Computed values

Hf1 Se2 Sn1 Te2 (C2, No. 5), ε_[100] = -1.5%, uniaxial; GGA-PBE (remark: doubtful); hole mass (harmonic mean over directions): 0.696 m_e
Ag6CTe (P-6m2); PET-OMAD-S (machine-learned potential); lowest optical phonon at the zone centre (negative if imaginary): -238.2 cm⁻¹
SnTi$_{3}$O$_{8}$ (Cmmm, No. 65); GGA-PBEsol; lowest optical phonon at the zone centre (negative if imaginary): -38.02 cm⁻¹; mean electronic relative permittivity: 6.836
SrGeTeS$_{6}$ (P$\bar{3}$1c, No. 163); r²SCAN; hole mass (harmonic mean over directions): 1.847 m_e; energy relative to the P312 order: 0.042 meV/atom
CoCu3 (Pmmm), +3% biaxial strain in the (001) plane, other dimensions held; GGA-PBE; density of states within about 0.2 eV of the Fermi level: 0.933 states/eV per atom; mean Fermi velocity: 2.824 10⁵ m/s; spin polarisation near the Fermi level: -67.21 %; largest spin moment on one atom: 1.656 μB; energy relative to the unstrained cell: 22.17 meV/atom; mean in-plane stress, positive in tension: 9.303 GPa
Ag2PbAsI (P3m1), +0.75% biaxial strain in the (0001) plane; PBE+D3; energy relative to the unstrained cell: 0.467 meV/atom; mean in-plane stress, positive in tension: 0.384 GPa
ordered Sn$_{2.25}$Si$_{0.75}$O$_{4}$ (C222, No. 21); r²SCAN; volume: 14 Å³/atom
ordered Ba$_{0.5}$Ca$_{0.5}$CuSe$_{2}$ (P4/mmm, No. 123), on the lattice of SrCaCu2Se4; GGA-PBE; mean distance to the nearest neighbour: 2.640 Å; mean distance from the Ba site to its 8 nearest neighbours: 3.305 Å